| formula | symmetry | functional | density [g/cm³] | average nearest-neighbor distance ⟨dNN⟩ [angstrom] | lattice parameter a [angstrom] | c [angstrom] |
|---|---|---|---|---|---|---|
| HfSnPtS6 | P-31c | r²SCAN+rVV10 | 5.724 | 2.442 | 6.204 | 11.92 |